Calculated properties

| compound | space group | system | functional | remark | net spin moment of the cell [μB] | largest spin moment on one atom [μB] |
|---|---|---|---|---|---|---|
| Ti3SrBa2O9 | P4mm, no. 99 | neutral missing Ba atom (site 2 of 2), 30-atom cell | DFT-PBE | doubtful: the moment doesn't fit the electron count, so bands are partly filled on this k-mesh | 1.604 | 0.133 |
| Ga2YN3 | P3m1, no. 156 | substitutional Mn impurity at the Ga site (site 2 of 2), 1 in 8 | r²SCAN+rVV10 | - | 4 | 3.254 |
| Al2SeS | - | Cd substituting for Al (next to 1 Al and 3 S) in a sheet, 12.5% Cd | RPBE | - | 0.930 | 0.079 |
| HfO2 | P42/nmc | N substituting for O, under -2% of biaxial strain in the (001) plane, 25% N | DFT-PBE | doubtful: the moment doesn't fit the electron count, so bands are partly filled on this k-mesh | 0.645 | 0.209 |
| InScN2 | P3m1, no. 156 | neutral N self-interstitial, 36-atom cell | DFT (LDA) | - | 1 | 0.364 |
| LuAl3O6 | R3 | neutral Lu vacancy, 40-atom cell | r²SCAN+D4 | - | 3 | 0.571 |
| ZrHfSi2O8 | I-4m2, no. 119 | neutral missing Si atom (site 1 of 2), 36-atom cell | PBE+rVV10L | - | 3.998 | 0.710 |
| GaBAs2 | P-4m2 | Te substituting for B, 1 in 8 | DFT (LDA) | doubtful: the moment doesn't fit the electron count, so bands are partly filled on this k-mesh | 0.512 | 0.165 |